Task: estimate the SevenNet-0 (machine-learned potential) result for hexagonal Fe3Sn (remark: without LO-TO splitting).
Answer: highest-frequency Γ mode without LO–TO splitting 208 cm^-1

Task: estimate the r2SCANh result for CaZnO2 (space group P-4m2).
Answer: calculated direct gap E_g,dir 3.261 eV

Task: estimate the GGA-PBEsol result for Zn4S3Te (space group R3m) (-1.5% uniaxial strain along [0001]).
Answer: lowest optical-branch frequency at the BZ center (negative for an imaginary mode) 38.42 cm^-1

Task: estimate the PBEsol0 result for InMnGaF6 (space group P312) (+3% biaxial strain in the (0001) plane, other dimensions held) (remark: without LO-TO splitting).
Answer: highest-frequency Γ mode without LO–TO splitting 508 cm^-1

Q: What does HSE06 hybrid DFT give for Ba2YO3F (space group P4/nmm)?
A: The lowest optical-branch frequency at the BZ center (negative for an imaginary mode) is -28.27 cm^-1.

Q: What does HSE06 hybrid DFT give for GaB3N3As (space group R3m)?
A: The ΔE_f is -0.25 eV/atom.

Q: What does MACE-MPA-0 (machine-learned potential) give for CaNi2PdZn2 (space group P-3m1)?
A: The volume is 16.5 Å³ per atom.

Q: What does MGGAC give for Ga2AlPSb2 (space group Imm2)?
A: The hole effective mass (harmonic mean over directions) is 0.218 m_0.